Calculated properties

| compound | symmetry | system | functional | result | measured |
|---|---|---|---|---|---|
| Co2FePtNi2 | P4mm | - | DFT-PBEsol | theoretical density 11.71 g cm⁻³; average distance from each atom to its closest neighbor 2.478 Å; unit cell dimension a 2.558 Å; unit-cell parameter c 10.54 Å; ⟨dNN⟩ (Co site, 12-fold coordination) 2.518 Å | - |
| rhombohedral MgHf2C | R3m | - | DFT-r2SCAN | theoretical density 8.958 g cm⁻³; average distance from each atom to its closest neighbor 2.512 Å; unit cell dimension a 3.279 Å; unit-cell parameter c 23.50 Å; ⟨dNN⟩ (Hf site, 3-fold coordination) 2.258 Å | - |
| triclinic C6H12Cl2HgN4Te3 | P-1 | - | HSE06+D3 | theoretical density 3.285 g cm⁻³; average distance from each atom to its closest neighbor 1.344 Å; unit cell dimension a 8.148 Å; b 8.511 Å; unit-cell parameter c 12.97 Å; mean radius of the first coordination shell around the tellurium site 2.054 Å | - |
| zincblende MgSe | - | +3% (001) biaxial strain | DFT-HSE06 | theoretical density 3.219 g cm⁻³; average distance from each atom to its closest neighbor 2.589 Å; minimum first-shell coordination distance d_min of Se 2.589 Å; largest Se–ligand distance in the first coordination shell 2.589 Å; strain perpendicular to the (001) plane -4.377 % | unstrained MgSe (phase not stated): density 4.21 g/cm³ |
| tetragonal ZrPt5Co2 | I4/mmm | antiferromagnetic order between adjacent (100) planes | DFT-PBEsol | theoretical density 16.98 g cm⁻³; average distance from each atom to its closest neighbor 2.637 Å | - |
| monoclinic Sn6SSeTe4 | Cm | - | DFT-PBEsol | theoretical density 5.659 g cm⁻³; average distance from each atom to its closest neighbor 2.880 Å; unit cell dimension a 21.69 Å; b 4.154 Å; unit-cell parameter c 9.130 Å; lattice parameter β (conventional cell) 107.9 degrees | - |
| orthorhombic W2C | Pnma | - | DFT-r2SCAN | theoretical density 16.85 g cm⁻³; average distance from each atom to its closest neighbor 2.122 Å; unit cell dimension a 10.52 Å; b 3.049 Å; unit-cell parameter c 4.667 Å; ⟨dNN⟩ (W site, 3-fold coordination) 2.124 Å | W2C (hexagonal): density 17.34 g/cm³ (theoretical density) |
| Ni2CuAl6 | Immm | - | DFT-r2SCAN | theoretical density 4.159 g cm⁻³; average distance from each atom to its closest neighbor 2.440 Å; unit cell dimension a 4.003 Å; b 5.680 Å; unit-cell parameter c 12.04 Å; ⟨dNN⟩ (Ni site, 8-fold coordination) 2.438 Å | - |